Computed values

MoPO4 (Cmcm) / r2SCAN+U / cell volume per atom: 11.8 Å^3/atom
Pb2Al5Te2 (P4/m) / r2SCAN, for the best-conducting or the mean polarisation (remark: above a zero of ε1 at 1.33 eV that is too damped to count) / energy ħω_pl of the lowest plasma resonance (highest-conductivity or mean polarisation): 14.81 eV
Bi8Sn2CuIr4Co5Zr10 (P-4) / DFT (r2SCAN) / enthalpy of formation: -0.57 eV/atom
AlHg2AgTe4 (I-42m) / r2SCAN+rVV10 / cell volume per atom: 32.4 Å^3/atom
MoTc4Si3 (C2/m) / DFT (r2SCAN) / calculated E_gap: 0.00 eV
zinc gallate (P4_122) / DFT (r2SCAN) / B0: 207 GPa [experiment: ZnGa2O4 (spinel, Fd-3m): bulk modulus = 233 GPa]
Ga2MgSiN4 (I-42m) / Boltzmann equation in r2SCAN / ratio of coherence conductivity κc to total lattice thermal conductivity κL at room temperature (BTE with the r2SCAN functional): 0.16 % / κL,max/κL,min at room temperature (r2SCAN, BTE): 1.10 / r2SCAN BTE phonon thermal conductivity κph in the direction of poorest heat conduction at room temperature: 80.96 W/m-K / average phonon linewidth-to-frequency ratio at room temperature from the Boltzmann transport equation with r2SCAN: 0.37 % / direction-averaged lattice contribution to the thermal conductivity at room temperature from Boltzmann transport theory at the r2SCAN level: 86.31 W/m-K / average lattice thermal conductivity at room temperature for a grain size of 20 nm (r2SCAN): 11.4 W/m-K
Zr3TaO3NS4 (P21) / DFT (r2SCAN) / electronic dielectric constant: 7.88 / lowest optical phonon frequency at Γ: 82 cm^-1 / highest Γ-point phonon frequency including LO–TO splitting: 779 cm^-1
iridium oxide (P4_2/mnm) / hybrid DFT (HSE06) / calculated E_gap: 0.00 eV [experiment: band gap = 0 eV (rutile, metallic, no gap)]
Ga2CdGeAs4 (I-4) / r2SCAN+rVV10 / enthalpy of formation: -0.26 eV/atom
Nb3Al7Ga4MgO24 (Cm) / DFT (r2SCAN) (remark: without LO-TO splitting) / ω_max(Γ): 879 cm^-1
zinc silicate (Fd-3m) / DFT (r2SCAN) / static εr: 11.4 [experiment: Zn2SiO4 (willemite): static permittivity = 6.6 (ceramic, millimeter-wave frequency)]
CdSb2Te4 (R-3m) / r2SCAN+rVV10 / B0: 34 GPa
Pt3MnO8 (P2/m) / Boltzmann equation in r2SCAN (remark: without scattering by spins) / κL,max/κL,min at room temperature (r2SCAN, BTE): 3.69 / r2SCAN BTE phonon thermal conductivity κph in the direction of poorest heat conduction at room temperature: 15.49 W/m-K / mean phonon thermal conductivity at room temperature calculated with the r2SCAN functional: 32.5 W/m-K
beryllium imide (P4/nmm), temperature: 300 / Boltzmann equation in r2SCAN+rVV10 / r²SCAN+rVV10 κl,avg at room temperature: 80.5 W/m-K / r2SCAN BTE phonon thermal conductivity κph in the direction of poorest heat conduction at room temperature: 9.10 W/m-K / κL,max/κL,min at room temperature (r2SCAN, BTE): 12.76 / average phonon linewidth-to-frequency ratio at room temperature from the Boltzmann transport equation with r2SCAN: 1.09 % / ratio of coherence conductivity κc to total lattice thermal conductivity κL at room temperature (BTE with the r2SCAN functional): 0.59 %
Fe2Sr3TeO9 (P-3m1) / hybrid DFT (HSE06) / birefringence Δn (λ = 193 nm, HSE06 bands): 0.162 / HSE06 refractive index at 193 nm: 1.51
NbSiO4 (I4_1/amd) / DFT (r2SCAN) / enthalpy of formation: -2.81 eV/atom
CsCl-type potassium iodide / hybrid DFT (HSE06) / calculated E_gap: 4.41 eV [experiment: KI (rocksalt, Fm-3m): band gap = 6.0 eV]
iron(III) niobate (Pbcn) / r2SCAN+U / B0: 184 GPa
Li3Al2Ge3 (P63/mcm) / DFT (r2SCAN) / cell volume per atom: 17.1 Å^3/atom
Hg2Au(211) slab (I4/mcm) / DFT (r2SCAN) (remark: perhaps lowered by a distortion) / surface formation energy: 0.38 J/m^2
ScHfAu2 (Fm-3m), (110) surface / DFT (r2SCAN) / work function: 3.87 eV
WSe2 (P-6m2), carriers: electrons / PBEsol, with HSE06's band energies / μe (best axis, full e–ph matrix elements): 840 cm²/Vs / μn in the basal plane of a hexagonal, trigonal or tetragonal structure: 810 cm²/Vs / electron mobility along [001] (tetragonal) or [0001] (trigonal or hexagonal): 840 cm²/Vs / electron weighted mobility μw: 890 cm²/Vs / electron momentum relaxation time: 230 fs / abs(S) at ne = 10¹⁸ cm⁻³ (same model): 440 μV K⁻¹
Al3Pt2O6H (P-3m1) / r2SCAN+D4 / enthalpy of formation: -2.33 eV/atom
LaBiFe2O6 (R3) / HSE06, on the structure from r2SCAN+U / electronic dielectric constant: 5.89
L21 InCu2Dy / DFT (r2SCAN) / phonon-limited resistivity at room temperature along the most conductive direction (r2SCAN): 16.46 micro-ohm cm / ratio of the largest to the smallest principal resistivity calculated with r2SCAN: 1.00 / r2SCAN electron-phonon resistivity at 77 K in the Ziman approximation: 3.31 micro-ohm cm / temperature coefficient of resistivity (TCR) due to electron-phonon scattering at room temperature, calculated with r2SCAN: 0.346 % per K / Drude momentum relaxation time at room temperature calculated with r²SCAN: 11.7 fs / plasma energy ħω_p (r2SCAN): 5.04 eV
W3Mo (Pm-3n) / r2SCAN+rVV10 / enthalpy of formation: 0.13 eV/atom
Ti2DyLaO5S2 (C2/m) / DFT (r2SCAN) / electronic dielectric constant: 6.20 / lowest optical phonon frequency at Γ: 57 cm^-1 / highest Γ-point phonon frequency including LO–TO splitting: 1024 cm^-1
Ni4YAs2 (P4_2/mnm) / DFT (r2SCAN) / net magnetization: 0.00 μB per atom
TaTi2HfN4 (P4/mmm) / DFT (r2SCAN) / shear modulus: 183 GPa / modulus of elasticity: 458 GPa
BeKSb (P6_3/mmc) / hybrid DFT (HSE06) / calculated direct band gap: 1.78 eV
ordered LiVSe0.5S1.5 (Pmc2_1) / r2SCAN+rVV10 with independent particles and HSE06's gap, at long wavelengths / independent-particle birefringence Δn in the long-wavelength limit: 0.980 / index of refraction n(λ → ∞) at the independent-particle level: 3.39